First-principles data

compound & space group & system & functional & result \\
\hline
InSb$_{3}$S$_{6}$ & #11 & (100) slab, outermost layer S, subsurface Sb and, on the other side, outermost layer Sb, subsurface S & r2SCAN+rVV10 & mean surface energy 0.21 J/m²; empty surface states below conduction bottom 0.20 eV; mean tensile surface stress averaged over directions -0.1 N/m \\
Ca$_{5}$Cu$_{6}$O$_{12}$ & #13 & (001) slab, outermost layer Cu, subsurface O and Ca and, on the other side, outermost layer O, subsurface Ca & DFT (r2SCAN) & mean surface energy 1.38 J/m²; mean tensile surface stress averaged over directions 0.2 N/m \\
Mn$_{3}$CrO$_{6}$ & #148 & (11$\bar{2}$0) slab, outermost layer O, subsurface Mn & r2SCAN+U & mean surface energy 1.22 J/m²; filled surface states above valence top 0.23 eV; empty surface states below conduction bottom 0.11 eV; mean tensile surface stress averaged over directions -0.5 N/m \\
SrAs & #189 & (11$\bar{2}$0) slab, outermost layer Sr, subsurface 2 Sr and 6 As and, on the other side, outermost layer 2 Sr, subsurface Sr and 6 As & r2SCAN+rVV10 & mean surface energy 0.80 J/m²; filled surface states above valence top 0.11 eV; mean tensile surface stress averaged over directions 0.3 N/m \\
MnV$_{5}$O$_{12}$ & #5 & (100) slab, outermost layer 3 O, subsurface O and, on the other side, outermost layer 2 O, subsurface MnV & DFT (r2SCAN) & mean surface energy 0.58 J/m²; mean tensile surface stress averaged over directions 0.8 N/m \\
Hf4BN3 & Pm-3m & (210) surface, ending in half a plane of Hf2N2 over Hf2BN & DFT (r2SCAN) & mean surface energy 2.59 J/m²; mean tensile surface stress averaged over directions 1.9 N/m \\
BaBAsO5 & P3121 & (21-30) surface, ending in O (out of BaAsO) over O, BaAs (out of Ba2BAs2O), O, O (out of BO2), O (out of BaAsO), O, BaBAs (out of Ba2BAs2O), BO (out of BO2), 2 O, O, O, O, O, BO (out of BO2) and BaAsO and, on the other side, ending in O (out of BO2) over O (out of BO2), BaAsO (out of Ba2BAs2O), O, O, BaAs (out of BaAsO), BO (out of BO2), O, O, O, 2 O, BO2, BaBAsO (out of Ba2BAs2O), O, O, BaAs (out of BaAsO) and BO2 & DFT (r2SCAN) & mean surface energy 0.61 J/m²; filled surface states above valence top 0.34 eV; mean tensile surface stress averaged over directions 0.9 N/m \\
Ni2CuZn3 & P4/mmm & (100) surface, ending in Ni2Cu over 3 Zn and, on the other side, ending in 3 Zn over Ni2Cu & DFT (r2SCAN) & mean surface energy 1.92 J/m²; mean tensile surface stress averaged over directions 1.2 N/m \\
CdIn2SnAs4 & I-42m & (001) surface, ending in half a plane of As over CdSn and, on the other side, ending in half a plane of As over 2 In & r2SCAN+rVV10 & mean surface energy 0.84 J/m²; mean tensile surface stress averaged over directions 1.0 N/m \\
skutterudite Co2Ge3S3 & R-3 & (01-12) surface, ending in S over Ge and, on the other side, ending in Ge2S2 over Co2GeS & DFT (r2SCAN) & mean surface energy 1.27 J/m²; mean tensile surface stress averaged over directions -0.3 N/m \\
Ca3YV4O12 & Pm & (100) surface, ending in 2 O over O and, on the other side, ending in 2 O over O, CaYV2, O, 2 O, 2 O and O & DFT (r2SCAN) & mean surface energy 1.31 J/m²; mean tensile surface stress averaged over directions 0.2 N/m \\
LaNiIn & #189 & (0001) slab, outermost layer Ni$_{2}$In$_{3}$, subsurface La$_{3}$Ni and, on the other side, outermost layer La$_{3}$Ni, subsurface Ni$_{2}$In$_{3}$ & DFT (r2SCAN) & mean surface energy 1.22 J/m²; mean tensile surface stress averaged over directions 0.9 N/m \\